Calculated properties

Compound	System	Functional	Remark	Smallest B-Ni spacing around the B solute [angstrom]	Smallest B-Si spacing around the B solute [angstrom]	Bader partial charge of the B impurity atom [e]	V_Vor(B solute) [Å3]
B substituting for Si at the coincidence interface of Pnma NiSi(010) with two sheets of graphene	most stable site, one solute atom per 1.13 nm², matched at 4:21 surface cells, rotated by 12.6°, graphene strained by 2.4% and 1%	r2SCAN+rVV10	an idealized interface, with no sites tried inside the graphene	1.99	2.37	-0.24	9.0